Within HSE06 on r2SCAN geometries, an O atom (bonded to 1 In and 2 Zn; 3.78 Å from the defect) at interstitial H (charge -1; as a hydroxyl; nearest metals Ga at 2.4 Å, In at 2.7 Å, Ga at 2.7 Å, In at 2.9 Å and Ga at 3.2 Å) in a-InGaZnO₄ (cooling rate 3 K/ps) (remark: such values missed their lab check; a learned potential made the glass; it may ionize in a larger cell; metals trap two of the electrons, and in HSE06 such forms are almost never as stable as charge +1) is found to have a NQCC C_Q for ¹⁷O of 4.90 MHz.